At the Boltzmann equation in r2SCAN+rVV10 level, Cs2SrCdI6 (I4/m) (temperature: 300) shows a r2SCAN BTE mode-averaged phonon linewidth normalized by frequency at 300 K of 25.90 %. At the Boltzmann equation in r2SCAN level, tetragonal scandium nickel silicide (ScNi2Si2) (No. 139) (temperature: 300) shows a r2SCAN BTE mode-averaged phonon linewidth normalized by frequency at 300 K of 1.17 % and a Wigner coherence term as a fraction of the total lattice thermal conductivity at 300 K (r2SCAN, Boltzmann transport) of 0.91 %. According to Boltzmann equation in r2SCAN, L12 Ni3Sn (temperature: 300) has a r2SCAN BTE mode-averaged phonon linewidth normalized by frequency at 300 K of 1.10 % and a Wigner coherence term as a fraction of the total lattice thermal conductivity at 300 K (r2SCAN, Boltzmann transport) of 2.00 %.